Computed values

RPBE on r2SCAN geometries gives Cu impurity in TaSi2 (P6222) (element-rich limits at μ_i = μ_i(pure element) or where a vacancy formation energy reaches zero, other compounds neglected) (remark: the same calculation in r2SCAN missed its lab check) an activation energy for Si-vacancy-mediated diffusion at equilibrium under Ta-rich conditions, referenced to the most stable site of 2.22 eV and an equilibrium activation energy Q for diffusion via Si vacancies in the Si-rich limit, measured from its lowest-energy site of 2.89 eV.

r2SCAN predicts that dissolved Al in TiSi2 (Fddd) (rich limits set by the pure elements or spontaneous vacancies, ignoring other compounds) (remark: this method missed its lab check) has an activation energy for Si-vacancy-mediated diffusion at equilibrium under Ti-rich conditions, referenced to the most stable site of 2.39 eV and an equilibrium activation energy Q for diffusion via Si vacancies in the Si-rich limit, measured from its lowest-energy site of 3.18 eV.

r2SCAN predicts that dissolved Pt in NiSi (Pnma) (rich limits set by the pure elements or spontaneous vacancies, ignoring other compounds) (remark: this method missed its lab check; may not be converged with the cell's size; this route is in doubt) has an activation energy for Si-vacancy-mediated diffusion at equilibrium under Ni-rich conditions, referenced to the most stable site of 2.31 eV and an equilibrium activation energy Q for diffusion via Si vacancies in the Si-rich limit, measured from its lowest-energy site of 5.15 eV.

r2SCAN predicts that Al impurity in CoSi2 (Fm-3m) (element-rich limits at μ_i = μ_i(pure element) or where a vacancy formation energy reaches zero, other compounds neglected) (remark: this method missed its lab check; this route is in doubt) has an activation energy for Si-vacancy-mediated diffusion at equilibrium under Co-rich conditions, referenced to the most stable site of 3.40 eV and an equilibrium activation energy Q for diffusion via Si vacancies in the Si-rich limit, measured from its lowest-energy site of 4.02 eV.

r2SCAN gives dissolved Al in MoSi2 (I4/mmm) (rich limits set by the pure elements or spontaneous vacancies, ignoring other compounds) (remark: this method missed its lab check; may not be converged with the cell's size; this route is in doubt) an activation energy for Si-vacancy-mediated diffusion at equilibrium under Mo-rich conditions, referenced to the most stable site of 2.48 eV and an equilibrium activation energy Q for diffusion via Si vacancies in the Si-rich limit, measured from its lowest-energy site of 3.19 eV.